| formula | system | theory | remark | result |
|---|---|---|---|---|
| a free-standing (111) film of 5 cation layers cut from polar orthorhombic (Pca21) HfO2 | polar axis c, with 1 × (OH⁻ added on the positive face and H⁺ added on the negative face) per 45 Å² cell | one-shot HSE06 on r²SCAN+rVV10 orbitals and geometries | not checked against measurements; sensitive to the arrangement of H; the k-mesh can miss a band edge | ionisation energy (polarization's positive face) 7.28 eV; ionisation energy (polarization's negative face) 6.79 eV; electron affinity (polarization's positive face) 1.58 eV; electron affinity (polarization's negative face) 1.10 eV; theoretical band gap (counting any surface states) 5.69 eV |
| Si2H6* + I* → SiH3SiH2* + HI* on Mo(111) | - | rev-vdW-DF2 | not checked against measurements | reaction energy (each species adsorbed separately) 0.86 eV |
| a 2-atom Ta cluster on α-cristobalite SiO2(101) with 4.9 single silanols per nm² | unreacted with the surface | r²SCAN+rVV10 | this method missed its lab check; may include a change of the surface itself; rests on an intact structure that is metastable against reacting with the surface | energy of the heaped or upright form less the flat-lying form 0.59 eV |
| a-InGaZnO4 with a surface OH coverage of 6.9 per nm² | tricarbonyl(trimethylenemethane)ruthenium adsorbed on a full inhibitor layer of butanethiol (bound by BuSH + OH* → C4H9S* + H2O; 5.2 per nm²), 1.16 nm² slab cell, gas phase at 10 Pa | transition-state theory on HSE06-D3(BJ)//r²SCAN+rVV10 | not checked against measurements; one patch of a glass that a learned potential made; the slab has a lower form; with estimated vibrations | log10 of the equilibrium fractional coverage by the intact molecule, ignoring reactions (250 °C) -9.4 |
| formation of Al(N(CH3)2)2F* and TaF4* from Al(N(CH3)2)2* and TaF5* on the Al termination of Al3Ta(110) | - | harmonic transition-state theory on rev-vdW-DF2 | this method missed its lab check on barriers | log10 of the forward rate constant in s⁻¹ (200 °C, per site at unit coverages) 11.4; log10 of the forward rate constant in s⁻¹ (300 °C, per site at unit coverages) 11.6; log10 of the forward rate constant in s⁻¹ (400 °C, per site at unit coverages) 11.7; log10 of the backward rate constant in s⁻¹ (300 °C, per site at unit coverages) 3.8 |
| H-terminated Si(100)-(2×1) (one H per dimer atom) | O atom (in CH3O; bonded to C, and to Si of the surface) of reacted HCHO (turned into CH3O (with H from the slab, on Si)), areal coverage of 0.85 per square nanometer | r²SCAN on r²SCAN+rVV10 geometries | other products may be lower | Bader charge of O (ground state) -1.39 e; Bader charge of O (with the core hole, counting its charge) -0.80 e; adsorbate's gain of Bader electrons with the core hole (which overstates the charge transfer) 0.23 |
| amorphous indium-gallium oxide (1:1 In:Ga) | In atom (bonded to 5 O at 2.07 to 2.23 Å) (the lower in coupling of 2 such), pristine, quenched model 3 | HSE06 on r²SCAN geometries | such values missed their lab check, which had only other elements; a learned potential made the glass | quadrupole coupling C_Q of ¹¹⁵In -265 MHz |
| bare α-Al2O3 surface with (0001) orientation | reaction CCTBA → CO* + C11H10Co2O5* (dissociative adsorption), in-plane supercell area 1.37 nm² | RPBE//r²SCAN+rVV10 | not checked against measurements | reaction energy (from the separated reactants to the product) 2.52 eV; reaction energy (from the separated reactants to the product, at the best site found) 1.40 eV |